* BeCu2GeS4 in Ama2: r2SCAN direction-averaged hole mass mh (harmonic mean) 0.505 m0, median energy of optical excitations 5.296 eV, E − E(I-4 ordering) 31.26 meV/atom
* cubic Ni4RhTa in F-43m, +2% biaxial (111) strain at constant perpendicular cell length: r2SCAN electronic DOS in a window of about ±0.2 eV centered on the Fermi energy 1.081 states/eV per atom, E_strain 16.89 meV/atom, average in-plane stress (tensile positive) 10.67 GPa